Computed values

bare α-quartz SiO2(0001), closed by siloxane bridges, reaction HfCl4 → HfCl3* + Cl* (dissociative adsorption), 1.44 nm² cell
functional: rev-vdW-DF2//r²SCAN+rVV10
remark: r2SCAN+rVV10 missed its lab check on barriers; a lower path may exist; may be largely strain; the saddle may be that of another motion
activation energy with respect to the adsorbed reactant: 3.93 eV
transition-state energy relative to the separated reactants: 3.60 eV
energy barrier of the reverse step: 0.57 eV
overall energy barrier (largest rise from any state to a later one): 3.93 eV

(111) surface of silicon with one H atop every top-layer Si atom, etch step (*Si)SiF3 + HF(g) + HF(g) → *SiH + HF(g) + SiF4(g) (HF breaking the last Si-Si back bond, with a second HF as the proton's relay; once the site has reacted with 2 HF), periodic surface cell, 1.15 nm² in area
functional: HSE06-D3(BJ)//r²SCAN+rVV10
remark: r2SCAN+rVV10 missed its lab check on barriers
reaction barrier with respect to the adsorbed reactant: 1.90 eV
transition-state energy relative to the separated reactants: 1.29 eV
reverse barrier from an intermediate: 3.34 eV